First-principles data

1. the transition state of the gas-phase protolysis NbH3Cp2 + HCOOH → NbH3(HCOO)Cp + CpH, singlet path: ωB97X-D3(BJ) Nb-C distance (breaking bond) 2.64 Å, Nb-C Mayer bond order (breaking bond) 0.70, H-O distance (breaking bond) 1.29 Å, H-O Mayer bond order (breaking bond) 0.34, Nb-O distance (forming bond) 2.11 Å, Nb-O Mayer bond order (forming bond) 0.44
2. gas-phase protolysis NbCp(CO)4 + N2H4 → Nb(NH2NH)(CO)4 + CpH: ωB97X-D3(BJ) Nb-C distance (reacting bond in the first reactant) 2.38 Å, Nb-C Mayer bond order (reacting bond in the first reactant) 1.92, Hirshfeld charge on the Nb in the first reactant 0.33 e, H-N distance (reacting bond in the second reactant) 1.02 Å, H-N Mayer bond order (reacting bond in the second reactant) 0.99
3. entrance-channel complex of the gas-phase Nb(CH3)3Cl2 + Zn(C2H5)2 → Nb(C2H5)(CH3)2Cl2 + Zn(C2H5)(CH3) exchange reaction, S = 0: ωB97X-D3(BJ) Nb-C distance (bond that the reaction breaks) 2.13 Å, Nb-C Mayer bond order (bond that the reaction breaks) 1.13, Zn-C distance (bond that the reaction breaks) 1.96 Å, Zn-C Mayer bond order (bond that the reaction breaks) 0.96, Nb-C distance (bond that the reaction forms) 4.00 Å, Nb-C Mayer bond order (bond that the reaction forms) 0.00